Compound & Space group & Method & Nearest neighbours (Np–O) [Å] & Nearest neighbours (Rb–O) [Å] & Nearest neighbours (Cs–O) [Å] \\
\hline
Cs2RbNp2O7 & P21 & r2SCAN & 1.90 & 3.04 & 3.10 \\